Computed values

1. As dopant occupying the Ge position surrounded by 4 Ti and 2 Si within amorphous Ti0.33(Si,Ge)0.67 in contact with Si0.5Ge0.5 (site 3 of sample 3): DFT-r2SCAN volume increase due to the dopant -0.932 Å3, residual energy following removal of the dopant impurity 0.00097 eV, unsigned residual change in volume following dopant removal 0.21 Å3
2. P-doped a-Ti0.50Si0.50/Si contact sample 10 (dopant on Si site 2, layer 1, coordination: 2 Ti + 2 Si): HSE06 + SOC bulk-to-site segregation energy -1.02 eV, electron Schottky barrier shift ΔφBn -0.043 eV
3. a Σ27(552) grain boundary in W, second form, with F for its roomy atom: DFT-r2SCAN E_seg per defect -1.31 eV, volume expansion per unit boundary area 0.877 Å
4. C-segregated Σ5(210) boundary in Cu (interstitial position 2): LDA (SIESTA, on a learned potential's structure, single-ζ, grid ry: 500, mesh ang: 44, reach ang: 12, transmission mesh ang: 220) specific resistance γR 0.921 fΩ m²
5. sulfur diffusion via Si³⁺-O-Si⁴⁺ across site 26 (Si-O-Si bond angle of 138°) in model B of the SiO2/Si(110) interface: r2SCAN (VASP, relaxed, arrangements: 3, cutoff ev: 600, force limit: 0.015, mesh: 3) Em 0.22 eV
6. O–Si(IV)–O hopping pathway for lithium at the interface between Si(001) and SiO2 (structure B, total charge +1, around site 22, Si–O–Si bridges of 150° and 152°): HSE06 (VASP, on a learned potential's structure) energy difference for the hop (final minus initial) -0.550 eV
7. Se dopant occupying void site 1, surrounded by 1 Ti, 4 Ge and 4 Si atoms, in the film of amorphous-Ti0.50(Si,Ge)0.50-on-Si0.5Ge0.5 contact sample 3: DFT-r2SCAN volume increase due to the dopant 28.6 Å3, residual energy following removal of the dopant impurity -0.00048 eV, unsigned residual change in volume following dopant removal 1.6 Å3
8. Ga-doped a-Ti0.50(Si,Ge)0.50 contact on Si0.5Ge0.5 (sample 11, dopant on Si site 1 in the film, next to 2 Ge + 2 Si): HSE06 + SOC bulk-to-site segregation energy -0.81 eV, electron Schottky barrier shift ΔφBn 0.145 eV